DFT results

1. AgBiS2 [R-3m]: r2SCAN+rVV10 net magnetic moment 0.00 μB/atom
2. Sm$_4$H$_4$O$_{21}$Se$_4$ [No. 1]: r2SCAN+rVV10 (remark: 4f moments left out) net magnetic moment 0.00 μB/atom
3. Cs$_5$InC$_3$N$_6$ [No. 1]: r2SCAN net magnetic moment 0.00 μB/atom
4. copper(I) vanadate (Cu$_3$VO$_4$) [No. 15]: r2SCAN+U net magnetic moment 0.00 μB/atom
5. In$_{31}$GdO$_{48}$ [No. 148]: r2SCANh (remark: the magnetic order is undecided) net magnetic moment 0.09 μB/atom
6. AgTaTeO6 [P312]: r2SCAN net magnetic moment 0.00 μB/atom
7. TlGaO$_4$H$_2$ [No. 31]: HSE06+D3 net magnetic moment 0.00 μB/atom
8. YPt2Cu7Au3 [Imm2]: r2SCAN net magnetic moment 0.00 μB/atom
9. Zr6VBr11 [P-1]: r2SCAN+rVV10 net magnetic moment 0.00 μB/atom
10. NaNi2AlO6 [P2/m]: r2SCAN+U+rVV10 net magnetic moment 0.00 μB/atom
11. Ag2CdSiTe3Se [Cm]: HSE06+D3 net magnetic moment 0.00 μB/atom
12. Bi2SCl4 [Ima2]: r2SCAN+D4 net magnetic moment 0.00 μB/atom